Calculated properties

non-crystalline InGaZnO₄, Ga atom (bonded to 5 O; 3.24 Å from the defect) at an O vacancy (charge 0; the missing O was bonded to 2 Ga and 1 Zn; nearest metals Ga at 2.3 Å, Zn at 2.7 Å, Ga at 3.1 Å, Ga at 3.2 Å and Zn at 3.5 Å)
functional: r²SCAN
remark: not checked against measurements; a learned potential made the glass; includes a lasting rearrangement of the glass; with the core hole its sign may differ
Ga 1s XPS binding energy shift (initial-state approximation) referenced to the mean of all Ga sites in the defect-free film: 0.21 eV
initial-state chemical shift of the Ga 1s XPS binding energy from the same atom's defect-free value: 0.07 eV